Compound & Symmetry & Functional & Theoretical band gap [eV] \\
\hline
Ti2Pd2GaSb & Ama2 & HSE & 0.89 \\